Within ωB97X-D3(BJ), the transition state of the gas-phase oxidative addition Rh(MeCp) + H2O → RhH(MeCp)(OH) (via the spin-singlet route) is found to have a modulus of the imaginary frequency ω‡ of 1205 cm^-1 and a Hirshfeld group charge Q of the atoms originating from the first reactant of 0.17 e. Within ωB97X-D3(BJ), the saddle point for the gas-phase BCl$_{3}$ + HN(CH$_{3}$)$_{2}$ → BCl$_{2}$N(CH$_{3}$)$_{2}$ + HCl protonolysis reaction (via the spin-singlet route) is found to have a modulus of the imaginary frequency ω‡ of 534 cm^-1 and a Hirshfeld group charge Q of the atoms originating from the first reactant of -0.31 e. Within ωB97X-D3(BJ), the first-order saddle point on the gas-phase ligand-exchange pathway from IrCl(CO)$_{3}$ + Zn(C$_{2}$H$_{5}$)$_{2}$ to Ir(C$_{2}$H$_{5}$)(CO)$_{3}$ + Zn(C$_{2}$H$_{5}$)Cl (via the spin-singlet route) is found to have a modulus of the imaginary frequency ω‡ of 54 cm^-1 and a Hirshfeld group charge Q of the atoms originating from the first reactant of 0.09 e. the transition state of the gas-phase oxidative addition Ir(acac) + H2O → IrH(acac)(OH) (singlet path; acac: acetylacetonate) was studied in ωB97X-D3(BJ), where its modulus of the imaginary frequency ω‡ equals 1169 cm^-1 and its Hirshfeld group charge Q of the atoms originating from the first reactant equals 0.09 e.